Computed values

Formula; Case; Functional; Remark; Back-bond strength as mean ICOHP before modification, O–Si bonds that stay intact at surface O bonding to 1 added H [eV]; Final-state average ICOHP of the unbroken back bonds to Si of surface O atoms having 1 added H neighbours [eV]
restructured a-SiO2 terminated by free OH after adsorption of 5.5 HCl molecules per nm²; 1.45 nm² cell; r2SCAN+rVV10; "a rebuilt layer, which a real surface needn't reach; from a provisional projection; one patch of a glass that a learned potential made"; -8.93; -8.87